First-principles data

With r2SCAN+D3(BJ)-ATM, we obtain for Sb on the Se site (SbSe) (next to 1 Cd and 3 Hg) in Cd2HgSSe2 (P3m1) (1 in 8) (remark: doubtful: the moment doesn't fit the electron count, so bands are partly filled on this k-mesh) a net spin moment of the cell of 0.557 μB and a largest spin moment on one atom of 0.133 μB.